First-principles data

We ran r²SCAN+rVV10 on the etch step (*Si)GeH2Cl → *SiH + GeHCl(g) (GeHCl leaving) on H-Si(111) surface with each top Si atom singly terminated (in-plane cell area of 1.15 nm²) and found that its interatomic distance between the newly bonded Si and H atoms in the product is 1.50 Å.

We ran r²SCAN+rVV10 on the etch step (*Si)GeF3 + HF(g) → *SiH + GeF4(g) (HF breaking the last Ge-Si back bond; once the site has reacted with 2 HF) on Si<sub>0.5</sub>Ge<sub>0.5</sub>(100)-(2×1) slab with every dimer atom bonded to a single H (initial Ge site coordination: 3 F at 1.72/1.74/1.74 Å + 1 Si at 2.39 Å, A<sub>cell</sub> = 1.22 nm²) (remark: one random arrangement of the alloy) and found that its new silicon–hydrogen bond length in the product is 1.49 Å.